DFT results

r²SCAN+U+rVV10 run on Ni(AsF6)2 (P-1) finished: number of electrons in occupied 3d states per Ni atom = 8.1, centre of gravity of the occupied Ni 3d states with respect to the top of the valence band = -1.44 eV, number of electrons in occupied 4s states per As atom = 0.6, centre of gravity of the occupied As 4s states with respect to the top of the valence band = -9.02 eV, number of electrons in occupied 4p states per As atom = 0.9, centre of gravity of the occupied As 4p states with respect to the top of the valence band = -5.12 eV
DFT-r2SCAN run on Ba2MoN3 (P-1) finished: number of electrons in occupied 5p states per Ba atom = 5.9, centre of gravity of the occupied Ba 5p states with respect to the top of the valence band = -13.27 eV, number of electrons in occupied 4d states per Mo atom = 4.1, centre of gravity of the occupied Mo 4d states with respect to the top of the valence band = -3.91 eV, number of electrons in occupied 2p states per N atom = 4.3, centre of gravity of the occupied N 2p states with respect to the top of the valence band = -3.09 eV